Calculated properties

HfMo3Se2Te6 (P3m1), Sb substituting for Te (site 6 of 6), 1 in 24
functional: rVV10
energy of substitution: 0.84 eV

Y3Pd2Ga (P4/mmm), Ti substituting for Y (8-fold site), 1 in 12
functional: GAM
remark: doubtful: it includes the strain energy of another functional's geometry
energy of substitution: 1.33 eV

Y₄In₂O (P2₁/m, monoclinic), point defect C_O, substituted fraction x = 1/4
functional: DFT (PBEsol)
energy of substitution: 6.27 eV

Nb₄VRu (P4/mmm, tetragonal), point defect Cu_Ru, substituted fraction x = 1/4
functional: DFT (r2SCAN)
energy of substitution: 1.72 eV

NbW3Mo2C3 (P3m1), V substituting for Nb, 1 in 4
functional: DFT (LDA)
remark: doubtful: it includes the strain energy of another functional's geometry
energy of substitution: 0.04 eV

In4P3Sb (P1), Se substituting for Sb (site 1 of 2), 1 in 4
functional: DFT (PBEsol)
remark: doubtful
energy of substitution: -0.56 eV

CuGa₄Al (I4/mcm, tetragonal), point defect Ge_Al, substituted fraction x = 1/4
functional: BEEF-vdW
remark: doubtful: it includes the strain energy of another functional's geometry
energy of substitution: 0.52 eV

La₆Ru₂Zn (C2/m, monoclinic), point defect Al_Zn, substituted fraction x = 1/4
functional: DFT (PBEsol)
energy of substitution: -0.07 eV

BaLa₂O₄ (Fd3̄m, cubic), point defect Rb_Ba, substituted fraction x = 1/4
functional: SevenNet-0 (machine-learned potential)
energy of substitution: 3.54 eV

SrPtZn (Pnma, orthorhombic), point defect Pd_Pt, substituted fraction x = 1/8
functional: DFT (r2SCAN)
energy of substitution: 0.59 eV

PNO (I2₁2₁2₁, orthorhombic), point defect Sb_P, substituted fraction x = 1/12
functional: MACE-MPA-0+D3(BJ) (machine-learned potential)
energy of substitution: 3.63 eV

ThCr2Si2-type LaCo₂Si₂ (I4/mmm, tetragonal), point defect Pt_Co, substituted fraction x = 1/10
functional: OFR2
remark: doubtful: it includes the strain energy of another functional's geometry
energy of substitution: -0.69 eV

Mn5Si3-type Y₅Si₃, point defect W_Si, substituted fraction x = 1/12
functional: MACE-MPA-0 (machine-learned potential)
energy of substitution: 3.95 eV

La₂AgGa₁₀ (C2/m, monoclinic), point defect In_Ga (site 1 of 4), substituted fraction x = 1/40
functional: DFT (r2SCAN)
energy of substitution: 0.29 eV

HfNi₄Al₃ (R3̄m, rhombohedral), point defect Cd_Al (8-fold site), substituted fraction x = 1/12
functional: PET-MAD-S 1.6 (machine-learned potential)
energy of substitution: 1.69 eV

Al₂Te₂BrI (Cm, monoclinic), point defect As_Te (site 1 of 2), substituted fraction x = 1/12
functional: r2SCAN+D3(BJ)
energy of substitution: 1.72 eV